| Compound | Symmetry | System | Theory | Minimum O-B distance [Å] | off-center displacement of O from the vacancy at the nearest ideal Zr site [Å] |
|---|---|---|---|---|---|
| zirconium diboride (ZrB2) | P6/mmm | O trapped at a vacancy of Zr, O coordinated by 2 B | DFT (r2SCAN) | 1.49 | 1.41 |